| formula | space group | theory | density of states within about 0.4 eV of the Fermi level [states/eV per atom] |
|---|---|---|---|
| Zr2V3Ru | P63/mmc | hybrid DFT (HSE06) | 0.670 |